First-principles data

Calculations on MoTaTe4 (Pmn21, #31) with r2SCAN+rVV10 yield an unsigned quadrupole coupling constant (QCC) of Mo of 4.10 MHz and a highest pure quadrupole resonance frequency of molybdenum of 1.11 MHz. Calculations on V6GaSb (Pm-3) with r2SCAN yield a number of electrons in occupied 3d states per V atom of 4.0, a barycentre of the filled part of the V 3d band referenced to the Fermi energy of -1.41 eV, a number of electrons in occupied 4s states per Ga atom of 1.2, a barycentre of the filled part of the Ga 4s band referenced to the Fermi energy of -7.16 eV, a number of electrons in occupied 4p states per Ga atom of 2.8 and a barycentre of the filled part of the Ga 4p band referenced to the Fermi energy of -2.65 eV. With r2SCAN, we obtain for Ca2MoN3 (P-1, #2) a bulk modulus divided by modulus of rigidity of 2.32, a speed of sound (longitudinal) of 6.21 km/s, a transverse wave speed c_T of 3.25 km/s, an average sound velocity of 3.64 km/s, a characteristic Debye temperature Θ of 438 K and a lower limit of lattice thermal conductivity of 1.2 W m⁻¹ K⁻¹. Calculations on Ba2CuPd2 (Immm, #71) with r2SCAN yield an incompressibility of 48 GPa.